{"formula": "aqueous cleavage of the Ga-O bond of Ga(OH)2(H2O)-OIn(OH)2(H2O) (a cluster model of an oxide of In, Ga, Zn or Sn, such as IGZO or ITO) by oxalic acid", "case": "3 further explicit waters, etchant at 1 mol/L, a path on which the metal first binds the new group", "xc": "LC-ωPBE-D3(BJ)/SMD//B3LYP-D4", "remark": "this method missed its lab check; includes the metal's uptake of water; the metal may hold too few waters; forms with a further bridge, which can be much lower, were left out", "Gibbs energy of the reactant complex relative to the separated reactants (25 °C) [kJ/mol]": -13.0, "Gibbs energy of the first transition state relative to the separated reactants (Ga-O forms, 25 °C) [kJ/mol]": 31.1, "Gibbs energy of the first intermediate relative to the separated reactants (with the bond whole and a new group other than water on the metal, 25 °C) [kJ/mol]": -46.4, "Gibbs energy of the second transition state relative to the separated reactants (2 H transfers, 25 °C) [kJ/mol]": -16.2, "Gibbs energy of the second intermediate relative to the separated reactants (with the bond whole and a new group other than water on the metal, 25 °C) [kJ/mol]": -12.3, "Gibbs energy of the third transition state relative to the separated reactants (Ga-O breaks, 25 °C) [kJ/mol]": -3.2}
{"formula": "breaking of the B-N bond in a cluster model of SiBN, B(OH)2-NHSiH3, on reaction with HF in the aqueous phase", "case": "3 further explicit waters, etchant at 1 mol/L, associative path", "xc": "DLPNO-CCSD(T)/CBS//B3LYP-D4 plus ωB97M-V/SMD solvation", "remark": "this method missed its lab check", "Gibbs energy of the reactant complex relative to the separated reactants (25 °C) [kJ/mol]": 24.0, "Gibbs energy of the first transition state relative to the separated reactants (B-F forms and H transfer, 25 °C) [kJ/mol]": 82.3, "Gibbs energy of the first intermediate relative to the separated reactants (adduct, 25 °C) [kJ/mol]": 61.6, "Gibbs energy of the second transition state relative to the separated reactants (2 H transfers, 25 °C) [kJ/mol]": 65.8, "Gibbs energy of the second intermediate relative to the separated reactants (adduct, 25 °C) [kJ/mol]": -1.6, "Gibbs energy of the third transition state relative to the separated reactants (B-N breaks, 25 °C) [kJ/mol]": 14.2}
{"formula": "water attack on cluster-modeled GaN (GaCl2(H2O)-NH2) with Ga-N bond rupture in aqueous solution", "case": "3 further explicit waters, in pure water, hydrolysis", "xc": "ωB97M-V/SMD//B3LYP-D4", "remark": "this method missed its lab check; includes the metal's uptake of water; the metal may hold too few waters", "Gibbs energy of the reactant complex relative to the separated reactants (25 °C) [kJ/mol]": 16.3, "Gibbs energy of the transition state relative to the separated reactants (Ga-N breaks, 25 °C) [kJ/mol]": 49.3, "Gibbs energy of the product complex relative to the separated reactants (25 °C) [kJ/mol]": 4.9}
{"formula": "aqueous cleavage of the Si-Si bond of SiH(OSiH3)(SiH3)-SiH3 (a cluster model of silicon's native oxide) by water", "case": "3 further explicit waters, in pure water, associative path", "xc": "r²SCAN-D4/SMD//B3LYP-D4", "remark": "this method missed its lab check", "Gibbs energy of the reactant complex relative to the separated reactants (25 °C) [kJ/mol]": 24.0, "Gibbs energy of the first transition state relative to the separated reactants (Si-O forms, 25 °C) [kJ/mol]": 83.6, "Gibbs energy of the first intermediate relative to the separated reactants (adduct, 25 °C) [kJ/mol]": 77.2, "Gibbs energy of the second intermediate relative to the separated reactants (adduct, 25 °C) [kJ/mol]": 80.3, "Gibbs energy of the third transition state relative to the separated reactants (Si-Si breaks and 2 H transfers, 25 °C) [kJ/mol]": 102.9, "Gibbs energy of the product complex relative to the separated reactants (25 °C) [kJ/mol]": -73.0}
{"formula": "OH⁻-mediated Si–O bond scission in the SiO2 model cluster Si(OSiH3)2(OCH3)-OSiH3 in water", "case": "3 further explicit waters, etchant at 1 mol/L, associative path", "xc": "ωB97M-V/SMD//B3LYP-D4", "remark": "this method missed its lab check", "Gibbs energy of the reactant complex relative to the separated reactants (25 °C) [kJ/mol]": 36.5, "Gibbs energy of the first transition state relative to the separated reactants (Si-O forms, 25 °C) [kJ/mol]": 52.6, "Gibbs energy of the intermediate relative to the separated reactants (adduct, 25 °C) [kJ/mol]": -1.0, "Gibbs energy of the second transition state relative to the separated reactants (Si-O breaks, 25 °C) [kJ/mol]": 26.5, "Gibbs energy of the product complex relative to the separated reactants (25 °C) [kJ/mol]": -11.9}
{"formula": "wet-chemical step in which aqueous OH⁻ breaks the Si-Br bond on post-halogen-etch silicon (modeled as the cluster Si(SiH3)3-Br)", "case": "3 further explicit waters, etchant at 1 mol/L, direct path with no adduct", "xc": "r²SCAN-D4/SMD//B3LYP-D4", "remark": "this method missed its lab check", "Gibbs energy of the reactant complex relative to the separated reactants (25 °C) [kJ/mol]": 40.1, "Gibbs energy of the product complex relative to the separated reactants (25 °C) [kJ/mol]": -84.4}
{"formula": "the aqueous cleavage of the Si-O bond of SiH(OH)2-OSiH3 (a cluster model of hydrogen silsesquioxane) by acid hydrolysis with H3O⁺", "case": "3 further explicit waters, etchant at 1 mol/L, associative path", "xc": "r²SCAN-D4/SMD//B3LYP-D4", "remark": "this method missed its lab check; probably too high, as the hydronium must stay beside the bond", "Gibbs energy of the reactant complex relative to the separated reactants (25 °C) [kJ/mol]": 28.4, "Gibbs energy of the first transition state relative to the separated reactants (Si-O forms and H transfer, 25 °C) [kJ/mol]": 78.9, "Gibbs energy of the intermediate relative to the separated reactants (adduct, 25 °C) [kJ/mol]": 78.5, "Gibbs energy of the second transition state relative to the separated reactants (Si-O breaks and H transfer, 25 °C) [kJ/mol]": 76.6, "Gibbs energy of the product complex relative to the separated reactants (25 °C) [kJ/mol]": 41.5}
{"formula": "Ti–N bond-breaking step in wet etching of surface-oxidized titanium nitride by aqueous HF with H3O⁺ (Ti(OH)3-NH2 cluster)", "case": "3 further explicit waters, etchant at 1 mol/L, its parts already together, a path on which the metal first binds the new group", "xc": "LC-ωPBE-D3(BJ)/SMD//B3LYP-D4", "remark": "this method missed its lab check; includes the metal's uptake of water; the metal may hold too few waters", "Gibbs energy of the reactant complex relative to the separated reactants (25 °C) [kJ/mol]": -56.6, "Gibbs energy of the first transition state relative to the separated reactants (Ti-F forms and 2 H transfers, 25 °C) [kJ/mol]": -35.6, "Gibbs energy of the intermediate relative to the separated reactants (with the bond whole and a new group other than water on the metal, 25 °C) [kJ/mol]": -90.8, "Gibbs energy of the second transition state relative to the separated reactants (Ti-N breaks and H transfer, 25 °C) [kJ/mol]": -47.7, "Gibbs energy of the product complex relative to the separated reactants (25 °C) [kJ/mol]": -80.4}
{"formula": "the aqueous cleavage of the Si-N bond of Si(NH2)2(OH)-NHSiH3 (a cluster model of silicon nitride) by H3PO4", "case": "3 further explicit waters, etchant at 1 mol/L, associative path", "xc": "LC-ωPBE-D3(BJ)/SMD//B3LYP-D4", "remark": "this method missed its lab check", "Gibbs energy of the reactant complex relative to the separated reactants (25 °C) [kJ/mol]": -17.7, "Gibbs energy of the first transition state relative to the separated reactants (Si-O forms and 3 H transfers, 25 °C) [kJ/mol]": -0.6, "Gibbs energy of the first intermediate relative to the separated reactants (adduct, 25 °C) [kJ/mol]": -45.1, "Gibbs energy of the second transition state relative to the separated reactants (H transfer, 25 °C) [kJ/mol]": -13.2, "Gibbs energy of the second intermediate relative to the separated reactants (adduct, 25 °C) [kJ/mol]": -50.0, "Gibbs energy of the third transition state relative to the separated reactants (Si-N breaks, 25 °C) [kJ/mol]": -27.6}
{"formula": "HF2⁻-mediated Al–O bond scission in the Al2O3 model cluster Al(OH)F(H2O)-OAl(OH)2(H2O) in water", "case": "3 further explicit waters, etchant at 1 mol/L, a path on which the metal first binds the new group", "xc": "PBE0-D3(BJ)/SMD//B3LYP-D4", "remark": "this method missed its lab check; includes the metal's uptake of water; the metal may hold too few waters; forms with a further bridge, which can be much lower, were left out", "Gibbs energy of the reactant complex relative to the separated reactants (25 °C) [kJ/mol]": -3.0, "Gibbs energy of the first transition state relative to the separated reactants (Al-F forms and H transfer, 25 °C) [kJ/mol]": 14.4, "Gibbs energy of the first intermediate relative to the separated reactants (with the bond whole and a new group other than water on the metal, 25 °C) [kJ/mol]": -53.7, "Gibbs energy of the second transition state relative to the separated reactants (Al-F forms, 25 °C) [kJ/mol]": -22.3, "Gibbs energy of the second intermediate relative to the separated reactants (with the bond whole and a new group other than water on the metal, 25 °C) [kJ/mol]": -78.3, "Gibbs energy of the third transition state relative to the separated reactants (Al-O breaks, 25 °C) [kJ/mol]": -43.1}
{"formula": "Si-O bond-breaking step in wet etching of low-k SiCOH (modeled by the Si(CH3)(OH)2-OSiH3 cluster) by HF in water", "case": "3 further explicit waters, etchant at 1 mol/L, associative path", "xc": "PBE0-D3(BJ)/SMD//B3LYP-D4", "remark": "this method missed its lab check", "Gibbs energy of the reactant complex relative to the separated reactants (25 °C) [kJ/mol]": 11.6, "Gibbs energy of the first transition state relative to the separated reactants (Si-F forms and H transfer, 25 °C) [kJ/mol]": 73.4, "Gibbs energy of the first intermediate relative to the separated reactants (adduct, 25 °C) [kJ/mol]": 62.7, "Gibbs energy of the second intermediate relative to the separated reactants (adduct, 25 °C) [kJ/mol]": 50.4, "Gibbs energy of the product complex relative to the separated reactants (25 °C) [kJ/mol]": 7.0}
{"formula": "oxidative attack of H2O2 on the Ge–S bond of the GeH2(OH)–SGeH3 cluster model of GeS2 in water", "case": "3 further explicit waters, etchant at 1 mol/L, multistep oxidation", "xc": "r²SCAN-D4/SMD//B3LYP-D4", "remark": "this method missed its lab check", "Gibbs energy of the reactant complex relative to the separated reactants (25 °C) [kJ/mol]": 19.0, "Gibbs energy of the first transition state relative to the separated reactants (S-O forms, O-O breaks and 2 H transfers, 25 °C) [kJ/mol]": 90.2, "Gibbs energy of the first intermediate relative to the separated reactants (with the bond whole after the oxidant has split, 25 °C) [kJ/mol]": -85.9, "Gibbs energy of the second transition state relative to the separated reactants (2 H transfers, 25 °C) [kJ/mol]": -93.2, "Gibbs energy of the second intermediate relative to the separated reactants (with the bond whole after the oxidant has split, 25 °C) [kJ/mol]": -122.2, "Gibbs energy of the third intermediate relative to the separated reactants (adduct after the oxidant has split, 25 °C) [kJ/mol]": -112.2}